Calculations on the reaction Si-O + HBr → Si-Br + H-O of one molecule with one Si-O bond in H-free amorphous silicon oxycarbide with 9 at.% C (Si₄₂C₁₀O₆₄ model) (attack on Si bonded to 4 O, cleaving one typical 1.63 Å bond to O that bridges 2 Si at 134°) with PBE0-D3(BJ) on r2SCAN+rVV10 geometries (remark: the glass is a bond-switching model; the attacked bond doesn't fully break) yield a calculated band gap Eg at Γ for the transition structure of 5.83 eV and a calculated zone-centre energy gap of the cell at the product geometry of 6.51 eV.

With PBE0-D3(BJ) on r2SCAN+rVV10 geometries, we obtain for the reaction Si-N + H2 → Si-H + H-N of one molecule with one Si-N bond in Hf₂Si₂O₅N₂ glass (at one Si–N bond (1.71 Å) chosen for its low-lying transition state, where the attacked Si has 2 O and 2 N neighbors and the leaving N has 1 Si and 3 Hf, at 84°, 123° and 134° to the bond) (remark: a learned potential made the glass; the attacked bond doesn't fully break; a higher saddle may lie on the way) a calculated band gap Eg at Γ for the transition structure of 4.74 eV.

Calculations on the reaction Si-O + H2O → Si-OH + H-O of one molecule with one Si-O bond in TiSi₂O₆ glass (one site chosen for a low-lying TS, bond length 1.61 Å, attacked Si neighbors: 4 O, leaving O neighbors: 1 Si + 2 Ti, angles to the bond: 111°, 138°) with PBE0-D3(BJ) on r2SCAN+rVV10 geometries (remark: a learned potential made the glass) yield a calculated E_LUMO − E_HOMO at Γ for the starting cell without the molecule of 5.79 eV and a calculated zone-centre energy gap of the cell before the neighbouring molecule reacts of 5.75 eV.

Calculations on the reaction Zn-O + HF → Zn-F + H-O of one molecule with one Zn-O bond in amorphous ZnSnO3 (at one 2.09 Å bond picked as typical, with the attacked Zn bonded to 5 O, and the leaving O to 2 Sn and 1 Zn at angles of 97° and 122° to the bond) with PBE0-D3(BJ) on r2SCAN+rVV10 geometries (remark: a learned potential made the glass) yield a calculated E_LUMO − E_HOMO at Γ for the starting cell without the molecule of 3.16 eV.

With PBE0-D3(BJ) on r2SCAN+rVV10 geometries, we obtain for the reaction Zn-O + HBr → Zn-Br + H-O of one molecule with one Zn-O bond in amorphous InGaZnO4 (at one 2.05 Å bond picked for a low transition state, with the attacked Zn bonded to 4 O, and the leaving O to 2 Ga and 2 Zn at angles of 99°, 113° and 126° to the bond) (remark: a learned potential made the glass) a calculated E_LUMO − E_HOMO at Γ for the starting cell without the molecule of 3.34 eV.

With PBE0-D3(BJ) on r2SCAN+rVV10 geometries, we obtain for the reaction Si-O + NH3 → Si-NH2 + H-O of one molecule with one Si-O bond in Zn₂SiO₄ glass (for cleavage of one typical Si–O bond of length 1.63 Å, Si center bound to 4 O, departing O bound to 1 Si and 2 Zn, angles at O of 124° and 129° to the bond) (remark: a learned potential made the glass; the attacked bond doesn't fully break) a calculated band gap Eg at Γ for the transition structure of 4.17 eV and a calculated zone-centre energy gap of the cell at the product geometry of 4.50 eV.

With PBE0-D3(BJ) on r2SCAN+rVV10 geometries, we obtain for the reaction B-N + HBr → B-Br + H-N of one molecule with one B-N bond in trigonally bonded (sp²) a-BN (for cleavage of one 1.45 Å bond selected for a low transition-state energy, where the attacked B has 3 N neighbors and the departing N has 3 B neighbors, with angles of 112° and 115° to the bond at that N) (remark: the glass is a bond-switching model) a calculated E_LUMO − E_HOMO at Γ for the starting cell without the molecule of 4.03 eV.

With r2SCAN+rVV10, we obtain for the reaction Ga-O + H2 → Ga-H + H-O of one molecule with one Ga-O bond in Ga₂O₃ glass (single 1.79 Å bond picked for low TS energy, attacked Ga 4-fold coordinated by O, leaving O 2-fold coordinated by Ga, bond angle at that O 103°) (remark: a learned potential made the glass; reducing the cations instead may be far more favourable) a calculated band gap Eg at Γ for the transition structure of 2.68 eV and a calculated zone-centre energy gap of the cell at the product geometry of 2.56 eV.

Calculations on the reaction Al-N + NH3 → Al-NH2 + H-N of one molecule with one Al-N bond in Al₃O₃N glass (at one 1.88 Å bond picked for a low transition state and for a low product, with the attacked Al bonded to 4 O and 1 N, and the leaving N to 4 Al at angles of 89°, 109° and 110° to the bond) with PBE0-D3(BJ) on r2SCAN+rVV10 geometries (remark: a learned potential made the glass) yield a calculated E_LUMO − E_HOMO at Γ for the starting cell without the molecule of 5.47 eV and a calculated zone-centre energy gap of the cell before the neighbouring molecule reacts of 5.55 eV.

Calculations on the reaction Si-H + H2 → Si-H + H2 of one molecule with one Si-H bond in hydrogenated a-SiCN containing 21 atom % H (Si₄₆N₃₂C₂₆H₂₈ supercell) (at a single Si–H bond (length 1.46 Å) picked for a low-lying product, the Si attacked having 1 H, 2 N and 1 C bonded and the H leaving having 1 Si) with PBE0-D3(BJ) on r2SCAN+rVV10 geometries (remark: the glass is a bond-switching model; this glass's gap and easiest reactions may be those of defects) yield a calculated E_LUMO − E_HOMO at Γ for the starting cell without the molecule of 3.19 eV, a calculated zone-centre energy gap of the cell before the neighbouring molecule reacts of 3.19 eV, a calculated band gap Eg at Γ for the transition structure of 3.04 eV and a calculated zone-centre energy gap of the cell at the product geometry of 3.19 eV.

With r2SCAN+rVV10, we obtain for the reaction Hf-O + HBr → Hf-Br + H-O of one molecule with one Hf-O bond in HfSiO₄ glass (one site picked for a low-lying product, d(Hf–O) = 1.95 Å, ∠Hf–O–Hf = 107°, attacked Hf bound to 6 O, leaving O to 2 Hf) (remark: a learned potential made the glass) a calculated E_LUMO − E_HOMO at Γ for the starting cell without the molecule of 4.79 eV.

With PBE0-D3(BJ) on r2SCAN+rVV10 geometries, we obtain for the reaction Te-O + NH3 → Te-NH2 + H-O of one molecule with one Te-O bond in TeO₂ glass (attack on Te bonded to 4 O, cleaving one typical 2.03 Å bond to O that bridges 2 Te at 123°) (remark: a learned potential made the glass) a calculated E_LUMO − E_HOMO at Γ for the starting cell without the molecule of 4.59 eV and a calculated zone-centre energy gap of the cell before the neighbouring molecule reacts of 4.31 eV.

Calculations on the reaction Si-O + H2 → Si-H + H-O of one molecule with one Si-O bond in amorphous Al2SiO5 (at one 1.57 Å bond picked for a low transition state, with the attacked Si bonded to 4 O, and the leaving O to 1 Si and 1 Al at an angle of 147° to the bond) with PBE0-D3(BJ) on r2SCAN+rVV10 geometries (remark: a learned potential made the glass; the attacked bond doesn't fully break) yield a calculated zone-centre energy gap of the cell at the product geometry of 5.83 eV.

Calculations on the reaction Si-N + H2S → Si-SH + H-N of one molecule with one Si-N bond in amorphous SiOCN with 11% H (modelled as Si40O40N18C10H14) (at one 1.74 Å bond picked for a low transition state, with the attacked Si bonded to 1 O, 1 N and 2 C, and the leaving N to 1 H and 2 Si at angles of 113° and 121° to the bond) with PBE0-D3(BJ) on r2SCAN+rVV10 geometries (remark: the glass is a bond-switching model; the attacked bond doesn't fully break) yield a calculated band gap Eg at Γ for the transition structure of 5.16 eV and a calculated zone-centre energy gap of the cell at the product geometry of 5.62 eV.

Calculations on the reaction Si-Si + HBr → Si-Br + H-Si of one molecule with one Si-Si bond in amorphous Si₄₀O₇₀ (SiOₓ, x = 1.75) (cleaving one typical 2.38 Å bond, attacked Si center with 3 O and 1 Si ligands, leaving Si with 3 O and 1 Si, angles to the bond at the leaving atom 107°, 108° and 118°) with PBE0-D3(BJ) on r2SCAN+rVV10 geometries (remark: the glass is a bond-switching model) yield a calculated E_LUMO − E_HOMO at Γ for the starting cell without the molecule of 6.54 eV, a calculated zone-centre energy gap of the cell before the neighbouring molecule reacts of 6.49 eV, a calculated band gap Eg at Γ for the transition structure of 5.36 eV and a calculated zone-centre energy gap of the cell at the product geometry of 6.43 eV.

Calculations on the reaction La-O + H2S → La-SH + H-O of one molecule with one La-O bond in La₂Si₂O₇ glass (at one representative 2.43 Å La–O bond, attacked La coordinated by 6 O, leaving O by 1 Si and 2 La at 116° and 136° to that bond) with r2SCAN+rVV10 (remark: a learned potential made the glass; the attacked bond doesn't fully break; a higher saddle may lie on the way) yield a calculated band gap Eg at Γ for the transition structure of 3.86 eV.

Calculations on the reaction Ti-O + HF → Ti-F + H-O of one molecule with one Ti-O bond in SrTiO₃ glass (one site chosen for a low-lying TS, bond length 1.79 Å, attacked Ti neighbors: 5 O, leaving O neighbors: 2 Ti + 1 Sr, angles to the bond: 106°, 157°) with PBE0-D3(BJ) on r2SCAN+rVV10 geometries (remark: a learned potential made the glass) yield a calculated E_LUMO − E_HOMO at Γ for the starting cell without the molecule of 5.65 eV.

Calculations on the reaction La-O + H2O → La-OH + H-O of one molecule with one La-O bond in La₂O₃ glass (one 2.39 Å bond screened for low product energy, nearest neighbours 6 O for the attacked La and 3 La for the leaving O, whose remaining bonds lie 105° and 106° from this one) with PBE0-D3(BJ) on r2SCAN+rVV10 geometries (remark: a learned potential made the glass) yield a calculated E_LUMO − E_HOMO at Γ for the starting cell without the molecule of 5.65 eV.

Calculations on the reaction La-O + NH3 → La-NH2 + H-O of one molecule with one La-O bond in La₂Hf₂O₇ glass (site: one bond selected for low TS energy, length: 2.43 Å, attacked La neighbours: 5 O, leaving O neighbours: 1 Hf + 2 La, angles to the bond at O: 118°, 129°) with PBE0-D3(BJ) on r2SCAN+rVV10 geometries (remark: a learned potential made the glass; the attacked bond doesn't fully break) yield a calculated band gap Eg at Γ for the transition structure of 6.10 eV and a calculated zone-centre energy gap of the cell at the product geometry of 5.97 eV.

Calculations on the reaction Si-Si + HCl → Si-Cl + H-Si of one molecule with one Si-Si bond in hydrogenated amorphous silicon, with 10% H (modelled as H12Si108) (at one 2.29 Å bond picked for a low transition state, with the attacked Si bonded to 4 Si, and the leaving Si to 4 Si at angles of 62°, 111° and 138° to the bond) with PBE0-D3(BJ) on r2SCAN+rVV10 geometries (remark: a learned potential made the glass) yield a calculated E_LUMO − E_HOMO at Γ for the starting cell without the molecule of 2.23 eV and a calculated zone-centre energy gap of the cell before the neighbouring molecule reacts of 2.23 eV.